DFT results

Crystal  System  Method  Remark  Result
bixbyite indium sesquioxide  point defect N_O, minimum-energy configuration at every charge state  DFT-HSE06  not checked against measurements  (0/2+) thermodynamic transition level above the valence band edge 1.50 eV; pressure dependence of the (+2/0) level above E_V, d(E_T − E_V)/dP -14 meV/GPa; pressure dependence of the (+2/0) level depth below E_C, d(E_C − E_T)/dP 51 meV/GPa
ZB indium(III) phosphide  point defect Ru_In  DFT-HSE06  less sure for a partly filled d or f shell  (0/+) thermodynamic transition level above the valence band edge 0.83 eV; (0/+) thermodynamic transition level below the conduction band edge 0.58 eV